Computed values

1. dissociation of adsorbed H2 into 2 H adatoms on Mo(110) with CO preadsorbed at 12.5 nm⁻², 1.12 nm² surface supercell: harmonic transition-state theory on RPBE//rev-vdW-DF2 log10 of the forward rate constant in s⁻¹ at 200 °C -2.8, log10 of the forward rate constant in s⁻¹ at 300 °C -0.7, log10 of the forward rate constant in s⁻¹ at 400 °C 0.8, log10 kb (s⁻¹ per site, unit coverages) at 300 °C 3.7, log10 of the probability of reaction per impinging gas molecule at 300 °C, provided the layer does not block it -12.6
2. the gas-phase dissociation SiS⁻ → Si + S⁻: ωB97M-V//ωB97X-D3(BJ) (remark: not checked against measurements) 0 K dissociation energy 4.68 eV